Calculated properties

Crystal & Space group & System & Method & Electron affinity [eV] \\
\hline
scheelite-type NaO4I & - & (001)-oriented surface, 11.7 Å thick layer & PBE0@PBE & 4.87 \\
Al2O3 & - & (0001) film, thickness ~9 Å, Ga replacing the outermost Al atoms & optB88-vdW & 2.64 \\
rock-salt NaH & - & (110)-oriented surface, 6.8 Å thick layer & revPBE & 1.20 \\
AlGaNAs & P3m1, No. 156 & (11-20)-oriented surface, 5.3 Å thick layer & DFT (LDA) & 4.31 \\
TiGe & P63/mmc, No. 194 & (0001)-oriented surface, 10.1 Å thick layer & DFT-r2SCAN & 4.67 \\
Si3Ge2Sn & Imm2, No. 44 & (100)-oriented surface, 8.0 Å thick hydrogen-passivated film & DFT-r2SCAN & 3.47 \\
double perovskite MoZnBa2O6 & - & (110)-oriented surface, 5.8 Å thick layer & DFT-PBE & 3.16 \\
NiHfSi & F-43m, No. 216 & (110)-oriented surface, 4.0 Å thick layer & DFT-PBE & 3.74 \\